Crystal; Case; Theory; Remark; lg(k/s⁻¹) for the reaction starting from the adsorbed state, 250 °C
a-SiO2 slab with 4.1 surface OH per nm²; "reaction O-H* + Zr(NMe2)4 → O-Zr(NMe2)3* + HNMe2 (Zr(NMe2)4 = tetrakis(dimethylamido)zirconium) at a full inhibitor layer of acetic acid (bound by AcOH + OH* → C2H3O2* + H2O; 3.4 per nm²), 1.45 nm² cell, gas at 10 Pa"; transition-state theory on HSE06-D3(BJ)//r2SCAN+rVV10; "not checked against measurements; from a constrained structure, not a true saddle; one patch of a glass that a learned potential made; the slab has a lower form; with estimated vibrations"; 1.3